Simulation summary

r²SCAN + Landauer transport run on interstitial C at the asymmetric 61.9° grain boundary (1 -5 5)/(-7 -1 1) (Σ17) in bcc Mo, site ranked 34 of 64 from the most stable by a learned potential, 0.71 solute atoms per nm² (remark: this method missed its lab check on pure metals' clean boundaries; may depend on the cell's size) finished: excess specific resistance relative to the clean boundary = -0.027 fΩ m², areal resistance = 0.925 fΩ m², electron reflection coefficient R (mean), (1 -5 5) side incidence = 51.3 %, electron reflection coefficient R (mean), (-7 -1 1) side incidence = 54.0 %, ballistic Landauer conductance per unit area = 0.5692 ×10¹⁵ S/m²
PBEsol + Landauer transport run on S substituting for Al at the Σ9 (221)[1-10] symmetric tilt grain boundary in CsCl-type RuAl, 1.25 solute atoms per nm² (remark: the same calculation in r2SCAN missed its lab check on pure metals' clean boundaries; may not be converged) finished: excess specific resistance relative to the clean boundary = 0.049 fΩ m², areal resistance = 0.868 fΩ m², electron reflection coefficient R (mean) = 54.4 %, ballistic Landauer conductance per unit area = 0.6273 ×10¹⁵ S/m²
LAK + Landauer transport run on Sc substituting for Al at the Σ11 (113)[1-10] symmetric tilt grain boundary in L12 Al3Sc, solute coverage of 1.81 nm⁻² (remark: the same calculation in r2SCAN missed its lab check on pure metals' clean boundaries; may not be converged) finished: excess specific resistance relative to the clean boundary = -0.11 fΩ m², areal resistance = 1.66 fΩ m², electron reflection coefficient R (mean) = 48.7 %, ballistic Landauer conductance per unit area = 0.2928 ×10¹⁵ S/m²
PBEsol + Landauer transport run on Ni replacing Ti at the (011) twin boundary of C54-type TiSi2, 0.88 solute atoms per nm², with a the shortest axis and c the longest (remark: the same calculation in r2SCAN missed its lab check on pure metals' clean boundaries; may not be converged) finished: excess specific resistance relative to the clean boundary = 0.443 fΩ m², areal resistance = 1.23 fΩ m², electron reflection coefficient R (mean) = 42.9 %, ballistic Landauer conductance per unit area = 0.3495 ×10¹⁵ S/m²